| Compound | Symmetry | Case | Functional | Remark | Result |
|---|---|---|---|---|---|
| YRhPt | Imma | - | GGA-PBEsol | - | longitudinal acoustic velocity (polycrystalline average) 4.823 km s⁻¹; transverse sound velocity vt of the polycrystalline aggregate 2.517 km s⁻¹; θD^el 321.7 K |
| MgCd2S2Te | Imm2 | - | vdW-DF-cx | - | computed band gap Eg 1.0 eV |
| Ca₂Au₃Ga | Pmm2 | - | r²SCAN | without LO-TO splitting | highest-frequency Γ mode without LO–TO splitting 208 cm-1 |
| LiCd₂AlSe₄ | I-4 | - | SevenNet-l3i5 (machine-learned potential) | - | min. optical phonon freq. at Γ (imag. as negative) 48.90 cm-1 |
| ordered Sr₀.₅Ca₀.₅SnN₂ | P4mm | - | r2SCAN0 | - | V/N 16 Å³ per atom |
| LiNbO3-type ZnGeO₃ | - | - | r2SCAN+D3(BJ)-ATM | - | average high-frequency dielectric constant 4.271; isotropically averaged refractive index n(λ → ∞) 2.067; birefringence n∥ − n⊥ relative to the optic axis -0.026 |
| NaAgZnSnS₄ | I-4 | - | GGA-PBEsol | - | heat of formation -0.6 eV per atom |
| AgCoP | F-43m | - | HSE06 | - | min. optical phonon freq. at Γ (imag. as negative) 138.0 cm-1 |
| ScVF₆ | Fm-3m | - | vdW-DF-cx | doubtful: the cell and its end members may not have kept one structure | excess enthalpy over a mechanical mixture of Pm-3m VF₃ and Pm-3m ScF₃ 20.93 meV atom⁻¹ |
| Be2C3 | Pnnm | +3.6% uniaxial strain along [010] | r²SCAN | without LO-TO splitting | highest-frequency Γ mode without LO–TO splitting 1859 cm-1 |
| W₂NiAl₃ | R-3m | - | MS1 | - | computed band gap Eg 0.0 eV |
| TaMoVCrC₂ | P4mm | [110] axis strained uniaxially by +1% | HSE06 | - | V/N 11 Å³ per atom |
| Zn₃ScS₄ | Cmmm | - | HSE06 | - | computed band gap Eg 0.0 eV |
| In3AlAs3Sb | Pm | - | SOGGA | - | V/N 28 Å³ per atom |
| TiRhP | P-62m | - | GGA-PBEsol | - | heat of formation -1.2 eV per atom |
| ZrPd₃ | Pm-3m | - | optB88-vdW | - | electronic density of states near the Fermi level (within about 0.2 eV) 0.436 states/eV per atom; avg. Fermi velocity vF 2.547 10⁵ m/s |
| RaGaO₆I | P312 | - | PET-MAD-S 1.6 (machine-learned potential) | - | min. optical phonon freq. at Γ (imag. as negative) 93.36 cm-1 |
| Ga₃BN₃P | P3m1 | - | r2SCANh | - | computed lowest direct band-gap energy E_dir 1.298 eV |
| SrCaZn | P4/nmm | - | GGA-PBEsol | - | compression modulus 23 GPa |
| CdSbP | C2 | +1.5% uniaxial strain along [100] | GGA-PBEsol | doubtful: the gap is so narrow that the bands may be crossed or inverted | computed lowest direct band-gap energy E_dir 0.810 eV |
| Na₂LiTlI₄ | Cmmm | +0.5% (010) biaxial strain | LDA | - | V/N 31 Å³ per atom |
| Pd₂CuSn₄ | R-3m | +1.6% (10-10) biaxial strain | r²SCAN | - | electronic density of states near the Fermi level (within about 0.2 eV) 0.360 states/eV per atom; E(ε) − E(0) 3.645 meV atom⁻¹; mean in-plane stress σ∥ (positive = tensile) 1.774 GPa |
| InSnSb | P6₃mc | [0001] axis strained uniaxially by -2.4% | GGA-PBEsol | - | V/N 29 Å³ per atom |
| La₂Pd₂Ge | Immm | - | r²SCAN | - | V/N 23 Å³ per atom |